Simulation summary

* BaMg2PdAl (P4/mmm): r²SCAN minimum Pd–Al interatomic distance 2.45 Å, minimum Mg–Pd interatomic distance 2.56 Å, minimum Ba–Mg interatomic distance 3.54 Å
* Tl2NdTbSe4 (P2/m): r²SCAN+rVV10 normalized first moment of the occupied Se 4p projected density of states about the VBM -2.60 eV
* Ra2NbMoO6 (No. 225): r²SCAN+U E_above_hull 0.0 meV per atom, mass density 8.49 g/cm^3, SOC-corrected formation energy -2.945 eV atom⁻¹
* Mg2Pd3Sb2 (R3m): r²SCAN stiffness matrix element C11 147 GPa, stiffness matrix element C12 84.2 GPa, stiffness matrix element C13 65.6 GPa, stiffness matrix element C33 159 GPa, stiffness matrix element C44 29.2 GPa, stiffness matrix element C14 -14.0 GPa